Calculated properties

aqueous conversion of [In(C4H4O6)(OH)(H2O)4] (octahedral, singlet, ligand bound by 1 carboxyl O, protonated at alcohol O ×2) to [In(C4H4O6)(OH)(H2O)5] (pentagonal bipyramidal, singlet, ligand bound by 1 carboxyl O, protonated at alcohol O ×2), balanced by liquid water; ligand, in any protonation state: L-tartrate
functional: ωB97M-V/SMD//B3LYP-D4 with 12 explicit outer waters and a learned potential's vibrations
remark: not checked against measurements; unsure by about 10 kJ/mol
standard Gibbs energy change at 25 °C: 29.0 kJ/mol

aqueous conversion of [Ce(NO3)(OH)(H2O)6]²⁺ (distorted capped square antiprismatic, singlet, ligand bound by 2 O) to [Ce(NO3)(OH)(H2O)5]²⁺ (square antiprismatic, singlet, ligand bound by 2 O), balanced by liquid water; ligand, in any protonation state: nitrate
functional: LC-ωPBE-D3(BJ)/SMD//B3LYP-D4 with no outer waters
remark: not checked against measurements
standard Gibbs energy change at 25 °C: 2.5 kJ/mol

aqueous conversion of [Hf(C4H6NO4)(OH)3(H2O)2] (distorted octahedral, singlet, ligand bound by 1 carboxyl O, protonated at amine N) to [Hf(C4H5NO4)(OH)2(H2O)] (octahedral, singlet, ligand bound by 1 amine N and 2 carboxyl O), balanced by liquid water; ligand, in any protonation state: L-aspartate
functional: LC-ωPBE-D3(BJ)/SMD//B3LYP-D4 with no outer waters
remark: not checked against measurements
standard Gibbs energy change at 25 °C: -16.1 kJ/mol

aqueous conversion of [Fe(C2O4)(OH)(H2O)3]⁻ (octahedral, quintet, ligand bound by 2 carboxyl O) to [Fe(C2O4)(OH)(H2O)2]⁻ (trigonal bipyramidal, quintet, ligand bound by 2 carboxyl O), balanced by liquid water; ligand, in any protonation state: oxalate
functional: ωB97M-V/SMD//B3LYP-D4 with no outer waters
remark: not checked against measurements
standard Gibbs energy change at 25 °C: -2.7 kJ/mol